hybrid DFT (HSE06) run on complex of one oxygen vacancy and 2 fluorine atoms near the a-Al2O3/a-In3GaZn2O8 interface, at a depth of 6.7 Å in amorphous In3GaZn2O8 from interface 2 (remark: one site in one model; the defect moves or rebonds away from this site; a lower structure may be missing; not checked against measurements) finished: E_bind (>0 if bound) with respect to 2 separate F_i at 5.9 Å inside a-In3GaZn2O8, E_F at the a-In3GaZn2O8 valence-band maximum = -0.03 eV, binding energy (positive if bound) relative to 2 separate atoms of interstitial F 5.9 Å into the amorphous In3GaZn2O8, Fermi level at mid-gap of amorphous In3GaZn2O8 = -0.03 eV, E_b (positive = bound) vs. 2 isolated interstitial F atoms 5.9 Å into a-In3GaZn2O8, E_F at the CBM of a-In3GaZn2O8 = -0.03 eV